We ran PBEsol on HSE06 geometries on a nearest-neighbor Be_Ga–V_As pair in zinc-blende GaAs (charge -1, spin 1/2, about Cs symmetry, nucleus: As with 4 Ga at 2.45 to 2.49 Å, 2.49 Å from the atom with the most spin) (remark: this charge is never the stable one) and found that its CQ(⁷⁵As) is 25.0 MHz and its local spin population from Voronoi analysis is 0.053 electrons.